Computed values

compound	space group	theory	interband ε2 (0.5 eV)	interband ε2 (0.75 eV)	interband ε2 (1 eV)	interband ε2 (1.25 eV)	interband ε2 (1.5 eV)	interband ε2 (2 eV)
ordered BaAuSb0.5As0.5	P-6m2	r²SCAN+rVV10	5.4	10	6.9	5.9	8.0	18